Re (space group P63/mmc), free-standing 0.89 nm thick (0001) film, 4 atomic layers, 300 K, current along [1-100]
functional: RPBE on rescaled r²SCAN geometries
remark: not checked against measurements
ballistic conductance per width: 12.8 G₀/nm
ballistic conductance per cross-sectional area: 1.10 ×10¹⁵ S/m²
ratio to the bulk's ballistic conductance per area: 1.00
ratio to the bulk's conductivity (at the same constant relaxation time): 1.23

hafnium disilicide (HfSi2) (space group Cmcm), suspended (001)-oriented film, 0.73 nm in thickness,, 4 atomic layers, 300 K, current along [100]
functional: RPBE on rescaled r²SCAN geometries
remark: not checked against measurements
ballistic conductance per width (Fermi level shifted by -0.2 eV): 4.74 G₀/nm
ballistic conductance per width (Fermi level shifted by -0.1 eV): 4.01 G₀/nm
ballistic conductance per width (Fermi level shifted by +0.1 eV): 3.73 G₀/nm
ballistic conductance per width (Fermi level shifted by +0.2 eV): 3.71 G₀/nm

Nb3Al (space group Pm-3n), free-standing 1.09 nm thick (111) film, 15 atomic layers, both faces Al-terminated, 300 K, current along [1-21]
functional: PBEsol on rescaled r²SCAN geometries
remark: not checked against measurements
ballistic conductance per width (Fermi level shifted by -0.2 eV): 3.95 G₀/nm
ballistic conductance per width (Fermi level shifted by -0.1 eV): 3.69 G₀/nm
ballistic conductance per width (Fermi level shifted by +0.1 eV): 2.64 G₀/nm
ballistic conductance per width (Fermi level shifted by +0.2 eV): 2.56 G₀/nm

TaN (space group P-6m2), free-standing 1.3 nm thick (0001) film, 9 atomic layers, both faces Ta-terminated, with 6.7 N atoms/nm² adsorbed in an ordered layer on the top face, 300 K, current along [11-20]
functional: PBEsol + non-self-consistent spin-orbit coupling on rescaled r²SCAN geometries
remark: not checked against measurements; a slightly lower magnetic state may exist
ballistic conductance per width: 7.60 G₀/nm
ballistic conductance per cross-sectional area: 0.456 ×10¹⁵ S/m²
ratio to the bulk's ballistic conductance per area: 24.0
ratio to the bulk's conductivity (at the same constant relaxation time): 23.0

tantalum monoarsenide (TaAs) (space group I4_1md), suspended (001)-oriented film, 2.34 nm in thickness,, 16 atomic layers, unlike faces with the top one Ta-terminated, 300 K, current along the more conductive in-plane <100> axis
functional: RPBE on rescaled r²SCAN geometries
remark: not checked against measurements; a lower magnetic state may have been missed; the relaxation wasn't fully converged
ballistic conductance per width: 7.49 G₀/nm
ballistic conductance per cross-sectional area: 0.245 ×10¹⁵ S/m²
ratio to the bulk's ballistic conductance per area: 6.06
ratio to the bulk's conductivity (at the same constant relaxation time): 4.40
share of the ballistic conductance in the majority spin channel: 49 %

platinum dialuminide (PtAl2) (space group Fm-3m), suspended (100)-oriented film, 1.67 nm in thickness,, 11 atomic layers, both faces Al-terminated, 300 K, current along [001]
functional: PBEsol + non-self-consistent spin-orbit coupling on rescaled r²SCAN geometries
remark: not checked against measurements
ballistic conductance per width: 14.7 G₀/nm
ballistic conductance per cross-sectional area: 0.683 ×10¹⁵ S/m²
ratio to the bulk's ballistic conductance per area: 0.786
ratio to the bulk's conductivity (at the same constant relaxation time): 0.657

zirconium disilicide (ZrSi2) (space group Cmcm), suspended (010)-oriented film, 2.48 nm in thickness,, 16 atomic layers, both faces Si-terminated and cut 2.14 Å above the next Zr layer, 300 K, current along [001]
functional: r2SCAN
remark: not checked against measurements
ballistic conductance per width: 13.5 G₀/nm
ballistic conductance per cross-sectional area: 0.422 ×10¹⁵ S/m²
ratio to the bulk's ballistic conductance per area: 1.13
ratio to the bulk's conductivity (at the same constant relaxation time): 0.994

Al3Hf (space group I4/mmm), suspended (112)-oriented film, 1.41 nm in thickness,, D022 structure, 6 atomic layers, 300 K, current along [1-10]
functional: RPBE on rescaled r²SCAN geometries
remark: not checked against measurements
ballistic conductance per width: 6.24 G₀/nm
ballistic conductance per cross-sectional area: 0.338 ×10¹⁵ S/m²
ratio to the bulk's ballistic conductance per area: 0.745
ratio to the bulk's conductivity (at the same constant relaxation time): 0.354

copper dialuminide (CuAl2) (space group I4/mcm), suspended (110)-oriented film, 3.11 nm in thickness,, 29 atomic layers, both faces Al-terminated and cut 1.35 Å above the next Al layer, with 4.9 O atoms/nm² adsorbed in an ordered layer on the top face, 300 K, current along [001]
functional: PBEsol on rescaled r²SCAN geometries
remark: not checked against measurements
ballistic conductance per width: 27.6 G₀/nm
ballistic conductance per cross-sectional area: 0.685 ×10¹⁵ S/m²
ratio to the bulk's ballistic conductance per area: 0.599
ratio to the bulk's conductivity (at the same constant relaxation time): 0.432
ratio to the clean film's ballistic conductance (along the same crystal direction): 0.757

osmium monosilicide (OsSi) (space group Pm-3m), suspended (100)-oriented film, 1.91 nm in thickness,, 13 atomic layers, both faces Si-terminated, 300 K, current along [010]
functional: RPBE on rescaled r²SCAN geometries
remark: not checked against measurements; functionals differ widely on its moments
ballistic conductance per width (Fermi level shifted by -0.2 eV): 16.1 G₀/nm
ballistic conductance per width (Fermi level shifted by -0.1 eV): 16.5 G₀/nm
ballistic conductance per width (Fermi level shifted by +0.1 eV): 13.7 G₀/nm
ballistic conductance per width (Fermi level shifted by +0.2 eV): 11.6 G₀/nm

ruthenium monosilicide (RuSi) (space group Pm-3m), suspended (111)-oriented film, 1.77 nm in thickness,, 21 atomic layers, both faces Si-terminated, 300 K, current along [1-21]
functional: RPBE on rescaled r²SCAN geometries
remark: not checked against measurements
ballistic conductance per width (Fermi level shifted by -0.2 eV): 10.9 G₀/nm
ballistic conductance per width (Fermi level shifted by +0.1 eV): 8.70 G₀/nm

cobalt metal (Co) (space group Fm-3m), suspended (111)-oriented film, 3 nm in thickness,, 15 atomic layers, 300 K, current along [10-1]
functional: r²SCAN on rescaled PBEsol geometries
remark: not checked against measurements
ballistic conductance per width (Fermi level shifted by -0.2 eV): 44.6 G₀/nm
ballistic conductance per width (Fermi level shifted by -0.1 eV): 44.5 G₀/nm
ballistic conductance per width (Fermi level shifted by +0.1 eV): 44.7 G₀/nm
ballistic conductance per width (Fermi level shifted by +0.2 eV): 46.0 G₀/nm

Os2Al3 (space group I4/mmm), free-standing 1.32 nm thick (110) film, 6 atomic layers, 300 K, current along [1-10]
functional: PBEsol + non-self-consistent spin-orbit coupling on rescaled r²SCAN geometries
remark: not checked against measurements
ballistic conductance per width: 8.39 G₀/nm
ballistic conductance per cross-sectional area: 0.493 ×10¹⁵ S/m²
ratio to the bulk's ballistic conductance per area: 0.890
ratio to the bulk's conductivity (at the same constant relaxation time): 0.507

aluminium (Al) (space group Fm-3m), suspended (111)-oriented film, 0.46 nm in thickness,, 2 atomic layers, 300 K, current along [1-21]
functional: r2SCAN
remark: not checked against measurements
ballistic conductance per width (Fermi level shifted by +0.2 eV): 8.57 G₀/nm

columbium (Nb) (space group Im-3m), suspended (110)-oriented film, 0.7 nm in thickness,, 3 atomic layers, with 6.4 F atoms/nm² adsorbed in an ordered layer on the top face, 300 K, current along [1-1-1]
functional: RPBE on rescaled r²SCAN geometries
remark: not checked against measurements
ballistic conductance per width: 9.28 G₀/nm
ballistic conductance per cross-sectional area: 1.02 ×10¹⁵ S/m²
ratio to the bulk's ballistic conductance per area: 0.553
ratio to the bulk's conductivity (at the same constant relaxation time): 0.405
ratio to the clean film's ballistic conductance (along the same crystal direction): 0.712

titanium disilicide (TiSi2) (space group Fddd), suspended (010)-oriented film, 0.62 nm in thickness,, with a the shortest axis and c the longest, 9 atomic layers, both faces Si-terminated and cut 0.72 Å above the next Ti layer, with 4.9 N atoms/nm² adsorbed in an ordered layer on the top face, 300 K, current along [10-1]
functional: r2SCAN
remark: not checked against measurements; partly reconstructed from the ideal cut
ballistic conductance per width (Fermi level shifted by -0.2 eV): 2.21 G₀/nm
ballistic conductance per width (Fermi level shifted by -0.1 eV): 1.90 G₀/nm
ballistic conductance per width (Fermi level shifted by +0.1 eV): 3.19 G₀/nm
ballistic conductance per width (Fermi level shifted by +0.2 eV): 3.07 G₀/nm